{"formula": "LiBaB3S6", "sg": "Cc", "xc": "r2SCAN meta-GGA", "calculated least direct gap [eV]": 3.25}
{"formula": "orthorhombic Ho(SeO3)Cl", "sg": "Pnma", "xc": "r2SCAN meta-GGA", "remark": "4f levels left out", "calculated least direct gap [eV]": 5.07}